When Zn-site Ga (site 3 of 3) in InZn12 (space group I4/mmm) (8.33% Ga doping) is calculated with HSE06, the density of states within about 0.4 eV of the Fermi level is 0.283 states/eV per atom.

We ran r2SCAN+SOC on Pd2CuSn (space group P4/mmm) and found that its density of states within about 0.4 eV of the Fermi level is 0.387 states/eV per atom.

When AsCaCuF (space group P4/nmm) is calculated with PBEsol+U, the density of states within about 0.4 eV of the Fermi level is 0.385 states/eV per atom.

We ran r2SCAN on RuTi2 (space group P4/mmm) and found that its density of states within about 0.4 eV of the Fermi level is 0.778 states/eV per atom.

We ran HSE06 on neutral Pd on the Te site in AuPd2Te6 (space group P-31m) (calculated in a cell of 27 atoms) (remark: doubtful: the cells may differ in a second way, such as a distortion that only some of them made, so their differences needn't come from the stated change) and found that its density of states within about 0.4 eV of the Fermi level is 0.378 states/eV per atom.

We ran HSE06 on Ni7Ti6 (space group R-3m) and found that its density of states within about 0.4 eV of the Fermi level is 0.678 states/eV per atom.

When Al-site Ga in AlPt7 (space group Fm-3m) (1-in-4 replacement) is calculated with optB86b-vdW, the density of states within about 0.4 eV of the Fermi level is 0.996 states/eV per atom.

When Co-site Cu in CoPt4 (space group I4/mmm) (1-in-5 replacement) is calculated with r2SCAN, the density of states within about 0.4 eV of the Fermi level is 1.067 states/eV per atom, the spin polarisation near the Fermi level is -20.97 %, the net spin moment of the cell is 14.08 μB and the largest spin moment on one atom is 2.249 μB.

When Ca8La2STe15Y6 (space group Cm) is calculated with r2SCAN, the density of states within about 0.4 eV of the Fermi level is 0.429 states/eV per atom.

When a neutral S vacancy defect (site 4 of 6) in NbS6Te2W3 (space group Cm) (calculated in a cell of 24 atoms) is calculated with r2SCAN+D3(BJ), the density of states within about 0.4 eV of the Fermi level is 0.348 states/eV per atom.

When BrS6Sc6Te5 (space group P-1) (well-separated dopants) is calculated with r2SCAN, the density of states within about 0.4 eV of the Fermi level is 0.272 states/eV per atom.

We ran MS1 on Ag5Al7 (space group Cmmm) and found that its density of states within about 0.4 eV of the Fermi level is 0.303 states/eV per atom.

We ran PBEsol on Nb-site Ni in A15 Nb3Si (1-in-24 replacement) and found that its density of states within about 0.4 eV of the Fermi level is 0.889 states/eV per atom.

We ran HSE06 on Cd substituting for Al in Pt4Pd3Al (space group C2/m) (1 in 4) and found that its density of states within about 0.4 eV of the Fermi level is 0.740 states/eV per atom.

We ran HSE06 on Hf-site Sc in AuCu4Hf (space group F-43m) (1-in-4 replacement) and found that its density of states within about 0.4 eV of the Fermi level is 0.339 states/eV per atom.

We ran PBEsol on neutral Ti on the Cu site (16-fold site) in Cu5Ti (space group F-43m) (calculated in a cell of 24 atoms) and found that its density of states within about 0.4 eV of the Fermi level is 0.868 states/eV per atom.